First-principles data

## Au₃In₂Bi₂ [No. 12], (001)-oriented surface, film thickness 11.5 Å
r2SCAN meta-GGA results
surface energy: 0.27 J/m2

## Ti₅Co₃Al₂ [No. 123], (110)-oriented surface, film thickness 4.0 Å
PBEsol+SOC results
surface energy: 1.90 J/m2

## PtPd3Bi8 [R-3], (0001) surface, 11.7 Å film
HSE06 hybrid DFT results
remark: doubtful: it includes the strain energy of another functional's geometry
surface energy: 0.70 J/m2

## BaSr₂Ca₄ [No. 156], (112̄0)-oriented surface, film thickness 10.0 Å
r2SCAN meta-GGA results
surface energy: 0.44 J/m2

## Pb₂RuBiO₆ [No. 14], (001)-oriented surface, film thickness 4.2 Å
DFT (PBEsol) results
remark: not the ground state
surface energy: 0.75 J/m2

## BaSrPdGa [No. 160], (112̄0)-oriented surface, film thickness 4.4 Å
N12-SX results
remark: doubtful: it includes the strain energy of another functional's geometry
surface energy: 0.58 J/m2

## CoPtZn₂ [No. 225], (110)-oriented surface, film thickness 8.3 Å
PET-OMat-S (machine-learned potential) results
surface energy: 1.41 J/m2

## La₂O₃ (lanthanum(III) oxide) [No. 167], (0001)-oriented surface, film thickness 5.1 Å
MACE-MPA-0 (machine-learned potential) results
surface energy: 0.90 J/m2

## HgGeSe [No. 11], (100)-oriented surface, film thickness 15.7 Å
optB88-vdW results
remark: doubtful: it includes the strain energy of another functional's geometry
surface energy: 0.21 J/m2

## CoPt₂ [No. 139], (110)-oriented surface, film thickness 3.8 Å
GAM results
remark: doubtful: it includes the strain energy of another functional's geometry
surface energy: 1.94 J/m2

## SrCaAuZn [No. 38], (010)-oriented surface, film thickness 6.5 Å
DFT (PBEsol) results
surface energy: 0.70 J/m2

## alpha′-Ag3In [Pm-3m], (311) surface, 6.2 Å film
DFT (PBEsol) results
surface energy: 1.02 J/m2